Computed values

CdAs2 (I4122), +1.6% biaxial strain in the (100) plane by GGA-PBEsol => energy relative to the unstrained cell 2.017 meV/atom, mean in-plane stress, positive in tension 0.857 GPa